Calculated properties

- orthorhombic F3ISn2 (C2221, #20): HSE06 with spin-orbit coupling where it matters, at 300 K density-of-states mass of the electrons in HSE06 0.61 mₑ
- tetragonal Al2GeSe (I-42d, #122): HSE06 with spin-orbit coupling where it matters, at 300 K density-of-states mass of the electrons in HSE06 0.60 mₑ
- tetragonal As2CuGa3Se2 (P-4m2, #115): HSE06 with spin-orbit coupling where it matters, at 300 K density-of-states mass of the electrons in HSE06 0.08 mₑ
- monoclinic AgGaTe3Zn (Cm, #8): HSE06 with spin-orbit coupling where it matters, at 300 K density-of-states mass of the electrons in HSE06 0.12 mₑ